- Ag2CuF7Fe [C2/c, #15]: r²SCAN+U shifted to the HSE06 gap refractive index (589 nm, 14° from c) 1.68, refractive index at 589 nm in a direction 20° from the a axis 1.74, b-axis refractive index at 589 nm 1.81
- La3Ta2N5Se2 [I4/mmm]: r²SCAN number of electrons in occupied 5d states per La atom 1.4, occupied La 5d band centre relative to the VBM -2.93 eV, number of electrons in occupied 4f states per La atom 0.2, occupied La 4f band centre relative to the VBM -1.75 eV, number of electrons in occupied 5d states per Ta atom 2.6, occupied Ta 5d band centre relative to the VBM -4.11 eV
- MnS2Se2V2 [C2/m, #12]: r²SCAN electron DOS effective mass 1.7 m_0, effective density of states for electrons at T = 300 K 5.7e+19 per cm³, separation between the lowest conduction band and the next one of the same spin 0.02 eV, separation between the spin-up and spin-down conduction band minima 0.54 eV, hole mass 0.95 m_0, valence band DOS mass 1.1 m_0
- La2YInC [P4/mmm]: r²SCAN G 45.6 GPa, Young's modulus of elasticity 111 GPa, Poisson's ratio (μ) 0.21, ρ_calc 5.98 g/cm^3, bulk modulus 64.3 GPa, universal anisotropy index A^U 0.12
- TiPd2Cu [I4/mmm]: r²SCAN imaginary part of the dielectric constant due to interband transitions at 0.5 eV 3.7, imaginary part of the dielectric constant due to interband transitions at 0.75 eV 8.7, imaginary part of the dielectric constant due to interband transitions at 1 eV 21, imaginary part of the dielectric constant due to interband transitions at 1.25 eV 33, imaginary part of the dielectric constant due to interband transitions at 1.5 eV 34, imaginary part of the dielectric constant due to interband transitions at 2 eV 26
- LiRbS4Tb2 [Cmcm, #63]: HSE06 (remark: 4f levels left out) theoretical electronic band gap 2.80 eV
- LaSe8Y6 [Fm-3m, #225]: r²SCAN+rVV10 Drude plasma frequency 4.03 eV, r.m.s. Fermi speed 6.51 ×10⁵ m/s, ρλ 20.9 ×10⁻¹⁶ Ω m²
- Li2Mg3O6Ti [C2/m, #12]: r²SCAN shifted to the HSE06 gap b-axis refractive index at 589 nm 1.90, RI at 589 nm (almost normal to the bc plane) 1.93, refractive index (589 nm, 5° from c) 1.97
- Ca3MgPt3 [Cmcm, #63]: r²SCAN colour parameter L* 73, CIELAB a* 6, color parameter b* 11, chroma in the CIE L*a*b* colour space 12
- Br8CeNa2Sr [P2/m, #10]: HSE06 theoretical electronic band gap 1.71 eV
- AlIrRhZr [F-43m, #216]: r²SCAN μ_0M 0.078 T, spin polarization ratio at the Fermi level -24 %
- V2(SO4)3 [C2/c]: r²SCAN+U 300 K effective density of valence-band states N_V 2.1e+20 per cm³, energy separation to the next valence band of the same spin 0.00 eV, energy spacing ΔE between the α- and β-spin valence-band tops 1.18 eV
- CrNO9RbU [P21/c, #14]: r²SCAN unsigned quadrupole coupling constant (QCC) of Cr 4.01 MHz, highest Cr NQR frequency 2.25 MHz, V_zz(U) 98.3 ×10²¹ V/m², quadrupole asymmetry parameter for uranium 0.16, V_zz(N) 0.62 ×10²¹ V/m², quadrupole asymmetry parameter for nitrogen 0.12
- Br4CoTl [P-1, #2]: r²SCAN+U+rVV10 Co spin moment magnitude (with SOC) 2.56 Bohr magnetons
- AgSi4Ti4 [C2/m, #12]: r²SCAN (remark: metallic, and in good metals electrons carry most of the heat) Pugh's ductility index (B/G) 1.69, compressional wave velocity 7.27 km s⁻¹, transverse sound velocity 4.18 km s⁻¹, average sound velocity 4.64 km s⁻¹, characteristic Debye temperature Θ 558 K, κ_L,min 1.4 W/m-K
- Pd20Sb7 [R-3]: r²SCAN (remark: metallic, and in good metals electrons carry most of the heat) Pugh's ductility index (B/G) 5.08, compressional wave velocity 4.18 km s⁻¹, transverse sound velocity 1.65 km s⁻¹, average sound velocity 1.87 km s⁻¹, characteristic Debye temperature Θ 218 K, κ_L,min 0.64 W/m-K